| formula | functional | theoretical Kohn–Sham gap shift on going to the fluorite phase [eV] | volume change on transformation to the fluorite structure [%] |
|---|---|---|---|
| tetragonal CaCl2 | the relaxation of a second structure type (r²SCAN) | -0.56 | -12.0 |
| rutile-type ZrO2 | the relaxation of a second structure type (r²SCAN) | -0.24 | -14.6 |